r²SCAN gives ZrV₂B₂ (I4/mmm, #139) a density of states N(E) averaged over approximately E_F ± 0.2 eV of 0.461 states/eV per atom, a direction-averaged Drude plasma frequency of 4.886 eV, a basal-plane Drude plasma energy ħω_p of 4.976 eV, a free-carrier plasma energy in the c direction of 4.702 eV, a direction-averaged ρλ of 11.08 10⁻¹⁶ Ω m² and a resistivity–mean free path product in the basal plane of 10.66 10⁻¹⁶ Ω m².